Computed values

MVS predicts that isoferroplatinum (FePt3) (remark: not the ground state) has a density of states within about 0.4 eV of the Fermi level of 0.712 states/eV per atom, a spin polarisation near the Fermi level of -56.34 % and a largest spin moment on one atom of 3.486 μB. Experimentally, it has an ordered moment of 3.3 μB (Cu3Au type, for Fe, 0 K, saturation moment). DFT-LDA predicts that Mg2PtCu3 (R-3m) has a density of states within about 0.4 eV of the Fermi level of 0.293 states/eV per atom. MS0 predicts that the lutetium selenide LuSe2 (P4/nmm, no. 129) has a density of states within about 0.4 eV of the Fermi level of 0.136 states/eV per atom. AM05 gives the cobalt zirconium germanide Co2ZrGe2 (I4/mmm, no. 139) a density of states within about 0.4 eV of the Fermi level of 0.732 states/eV per atom. DFT-LDA gives Co2PtCu3 (Amm2) a density of states within about 0.4 eV of the Fermi level of 0.943 states/eV per atom, a spin polarisation near the Fermi level of -58.14 % and a largest spin moment on one atom of 1.631 μB. DFT-LDA gives CoPdNi6Ge4 (P4mm) (1 + 1 superlattice) a density of states within about 0.4 eV of the Fermi level of 0.480 states/eV per atom. LDA (VWN) predicts that YNi2Sb (P63/mmc) has a density of states within about 0.4 eV of the Fermi level of 0.664 states/eV per atom. optB88-vdW predicts that the Cr-Ir compound CrIr (Pmma, no. 51) has a density of states within about 0.4 eV of the Fermi level of 0.953 states/eV per atom.